First-principles data

* amorphous HfO<sub>2</sub> with a surface OH density of 6.7 nm⁻², Cl atom (in Cl4Ta; bonded to Ta; accepting an H bond from O) of the adsorbed product of the step O-H* + TaCl5 → O-TaCl4* + HCl, surface coverage 0.84 nm⁻²: r2SCAN+rVV10 (remark: one small patch, and a learned potential made the glass; the product may have lower forms) Cl-Ta bond distance 2.50 Å, r(H···A) as hydrogen-bond acceptor from O–H 2.18 Å, z coordinate relative to the highest non-hydrogen atom of the slab without adsorbate 0.5 Å